Simulation summary

Compound	Space group	Case	Theory	Remark	Maximum zone-center phonon frequency (no LO-TO splitting) [cm-1]
Sc3O4Br	P4/mmm, no. 123	-	MACE-MPA-0 (machine-learned potential)	without LO-TO splitting	578
cadmium mercury zinc sulfide (CdHgZn3S5)	R3m, no. 160	-	hybrid DFT (HSE06)	without LO-TO splitting	338
WMo2Se2Te4	P-6m2	-1.5% biaxial strain in the (0001) plane	rVV10	without LO-TO splitting	279
CsSrCO3F	P-6m2, no. 187	+1.5% equibiaxial strain in (11-20), other strain components zero	r2SCAN+D3(BJ)-ATM	without LO-TO splitting	1445
silver bismuth fluoride (AgBiF4)	P4/mmm, no. 123	-	DFT-PBEsol	without LO-TO splitting	362
InGa2AlO6	R-3	-	DFT (r2SCAN)	without LO-TO splitting	701
cesium rubidium sodium arsenide (CsRb2Na3As2)	R-3m, no. 166	-	DFT-PBEsol	without LO-TO splitting	270
sodium silver copper selenide (Na2AgCuSe2)	P-6m2, no. 187	-	hybrid DFT (HSE06)	without LO-TO splitting	201